dried a-SiO₂ with strained, exposed Si sites and 1.4 free OH/nm², reaction [C4H9S]* + HfCl4 → Cl* + [C4H9S]HfCl3 at a full inhibitor layer of butanethiol (bound by BuSH → C4H9S* + H*; 0.7 per nm²), 1.45 nm² of surface per supercell by HSE06-D3(BJ)//r2SCAN+rVV10 (remark: not checked against measurements; one patch of a glass that a learned potential made; the slab has a lower form) => transition-state energy referenced to the reactants at infinite separation 0.46 eV, activation energy from the adsorbed state 1.57 eV, energy of the adsorbed products relative to the separated reactants -0.24 eV, ΔE, separated reactants → separated products 0.73 eV
low-density amorphous InGaZnO₄ (5.53 g/cm³), O atom (bonded to 1 In, 2 Ga and 1 Zn; 3.75 Å from the defect) at an O vacancy holding one H (charge -1; as H on metal; the missing O was bonded to 2 In and 1 Zn; nearest metals In at 2.0 Å, In at 2.1 Å, Zn at 2.7 Å, Zn at 3.5 Å and In at 3.6 Å) by r2SCAN (remark: not checked against measurements; a learned potential made the glass; it may ionize in a larger cell; metals trap two of the electrons, and in HSE06 such forms are almost never as stable as charge +1; without the cell's charged background, about 0.2 eV higher per unit of positive charge; with the core hole its sign may differ) => initial-state O 1s core-level shift (CLS) from the mean O binding energy in the defect-free film 0.07 eV, initial-state O 1s core-level binding energy shift relative to the same atom in the defect-free structure 0.13 eV
monoclinic (P21/c) HfO2 with Al on 12.5% of the cation sites and Ta on 12.5% of the cation sites, stress-free, one quasi-random Hf24Al4Ta4O64 cell by LDA (remark: not checked against measurements) => shortest cell edge in the pseudocubic setting 4.992 angstrom, intermediate edge length of the pseudocubic cell 5.040 angstrom, longest pseudocubic lattice parameter 5.208 angstrom
Cu₂O(100) with 5.6 bridging OH/nm² (model of native copper oxide), reaction Ru(EtCp)2 → C14H17Ru* + H* (by C-H scission; Ru(EtCp)2 = bis(ethylcyclopentadienyl)ruthenium) at a full inhibitor layer of acetic acid (bound by AcOH + OH* → C2H3O2* + H2O; 5.6 per nm²), surface cell area 1.43 nm², p = 10 Pa by transition-state theory on rev-vdW-DF2//r2SCAN+rVV10 (remark: not checked against measurements; a higher saddle may lie on the way; other bonds change too; the product can fall back, so it assumes a further step that takes 1 s; with estimated vibrations) => log10(r_net / s⁻¹) per site at 150 °C, competing reactions neglected -35.8, log10(r_net / s⁻¹) per site at 250 °C, competing reactions neglected -31.6, log10(r_net / s⁻¹) per site at 350 °C, competing reactions neglected -28.7
gaseous LaCl2(NMe2), name: dichloro(dimethylamido)lanthanum by ωB97M-V//ωB97X-D3(BJ) (remark: not checked against measurements) => IE_v 8.39 eV, first adiabatic ionization energy 7.60 eV, E(neutral) − E(anion) with both at the neutral equilibrium geometry 0.74 eV, adiabatic electron affinity EA_ad 0.87 eV, anion vertical electron detachment energy (VEDE) 0.98 eV
gas-phase ligand exchange between IrF₆ and AlH(CH₃)₂ to form IrHF₅ and Al(CH₃)₂F by PW6B95-D3(BJ)//ωB97X-D3(BJ) (remark: not checked against measurements; strong spin-orbit coupling is left out) => ΔH_rxn at 298 K -207.5 kJ mol⁻¹
the gas-phase dissociative electron attachment e⁻ + BH3(OMe2) → BH2(OMe2) + H⁻ by CCSD(T)//ωB97X-D3(BJ) (remark: not checked against measurements) => thermochemical reaction threshold ΔE(0 K) 3.63 eV
hydroxylated (110) face of rutile SnO₂ with 4.7 terminal OH and 4.7 bridging OH per nm², reaction O-H* + Sn(NMe2)4 → O-Sn(NMe2)3* + HNMe2 (first ligand exchange), slab model with a 1.29 nm² lateral cell by r2SCAN+rVV10 (remark: other bonds change too; sensitive to the slab's thickness) => zero-point vibrational energy (ZPVE) correction to the reaction energy between separated reactants and separated products 0.02 eV
pristine (100) surface of TiN, RuO4 adsorbed on a full inhibitor layer of isopropanol (bound by iPrOH → C3H7O* + ½ H2; 5.0 per nm²), 1.78 nm² of surface per supercell by optB88-vdW//r2SCAN+rVV10 (remark: not checked against measurements) => non-dissociative adsorption energy (negative if bound) -4.13 eV
BN monolayer on a polar CuInP₂Se₆ monolayer, √7×√7 on 1×1 cells, rotated by 19°, the polar layer strained to fit, as the polar layer's dipole switches from away from BN to toward it by optB86b-vdW (remark: not checked against measurements) => energy change per unit area -0.96 meV/Å², change in the vacuum electrostatic potential offset V_top − V_bottom 0.640 V, change in valence band offset (BN VBM minus polar-layer VBM) -0.279 eV, shift in mean atomic-site electrostatic potential of BN with respect to that of the polar layer 0.328 V
gas-phase dissociative electron attachment e⁻ + ZnCl(OtBu) → Zn(OtBu)⁻ + Cl by r2SCAN-D4//ωB97X-D3(BJ) (remark: not checked against measurements) => thermochemical reaction threshold ΔE(0 K) 2.85 eV
surface-hydroxylated (0001) α-Al₂O₃ (areal density of bridging OH = 15.3 nm⁻²), C atom (in C7H9Ru; bonded to 2 H and 2 C) of the adsorbed product of the step O-H* + Ru(EtCp)2 → O-Ru(EtCp)* + EtCpH, surface coverage 0.73 nm⁻² by HSE06 ΔSCF on r2SCAN+rVV10 geometries (remark: not checked against measurements; the product may have lower forms) => core-level C 1s binding-energy shift (relative to C bonded to 2 H and 2 C in gaseous Ru(EtCp)2) -0.96 eV